Interstitial C in monoclinic ZrO2 (P21/c) (net spin 0 μB at charge +4 and 1 μB at charge +3, in a metastable form at charge +4) was studied in HISS (remark: one charge is never the lowest (negative U); this method missed its lab check), where its transition level ε(4+/3+) measured from the VBM equals 3.30 eV and its transition level ε(4+/3+) measured down from the CBM equals 2.84 eV.
Mg on Al's site next to Y on Al's site in wurtzite AlN (P63mc) (in its lowest form at each charge) was studied in DD-r2SCAN (remark: not checked against measurements), where its transition level ε(0/-) measured from the VBM equals 1.50 eV, its dε(0/-1)/dP, referenced to the VBM equals 6 meV/GPa and its pressure dependence of the (0/-1) level depth below EC, d(EC − ET)/dP equals 38 meV/GPa.
Within HSE06 hybrid DFT, Hf on N's site in free-standing monolayer h-BN (remark: such values missed their lab check) is found to have a transition level ε(2+/+) measured from the VBM of -1.14 eV and an absolute (+2/+1) transition level (vacuum level = 0) of -7.71 eV.
Within HISS, a defect pair of a Si atom occupying a Hf lattice site and an O vacancy in monoclinic HfO₂ (O site with 3 Hf ligands, mean bond length 2.08 Å, net spin moment 1 μB when the charge is +1 and 0 μB when it is 0, metastable geometry at charge 0) (remark: one charge is never the lowest (negative U); this method missed its lab check) is found to have a transition level ε(+/0) measured from the VBM of 5.28 eV and a transition level ε(+/0) measured down from the CBM of 1.30 eV.
Fe on Hf's site in HfZrO4 (Pc) (net spin 5 μB at charge -1 and 4 μB at charge -2) was studied in HSE06 hybrid DFT, where its transition level ε(-/2-) measured from the VBM equals 3.37 eV and its transition level ε(-/2-) measured down from the CBM equals 2.25 eV.